When Al$_{3}$Ga$_{4}$N$_{3}$As$_{4}$ (Imm2) is calculated with r2SCAN, the volume is 17.0 Å³ per atom.
We ran r2SCAN on Cd$_{4}$CuPd$_{5}$ (P4/mmm) and found that its formation energy is -0.38 eV per atom.
When Ti$_{2}$ZrHfO$_{8}$ (P$\bar{4}$2m) is calculated with PBEsol, the median energy of the optical transitions is 6.215 eV.
When Pd$_{3}$Ir$_{2}$Co (R32) (at the lattice parameters of CoNi$_{2}$Pd$_{3}$) is calculated with PBEsol+DMFT, the largest lasting moment of a d shell in the paramagnet is 0.919 μB, the largest instantaneous moment of a d shell is 1.652 μB and the mass enhancement of the quasiparticles is 1.616.